Calculated properties

compound, symmetry, case, functional, remark, isotropic hyperfine interaction with the oxygen-17 nucleus [MHz], ¹⁷O anisotropic HFCC A_aniso (A∥ = A_iso + 2A_aniso) [MHz], ¹⁷O quadrupolar coupling constant C_Q [MHz], Voronoi spin population of the atom [electrons]
quartz (silicon dioxide), #154, "O_i, charge +1, spin 1/2, about C1 symmetry, nucleus: O with 2 Si at 1.58 to 1.64 Å, 3.59 Å from the atom with the most spin", DD-PBE0 on HSE06 geometries, -, -1.02, -3.24, -5.43, 0.014
monoclinic HfO2, P21/c, "As on Hf's site, charge -2, spin 1/2, about C1 symmetry, nucleus: O with 3 Hf at 2.04 to 2.14 Å, 3.31 Å from the atom with the most spin", DD-PBE0 on HSE06 geometries, this charge is never the stable one, -13.2, -3.02, 0.89, 0.037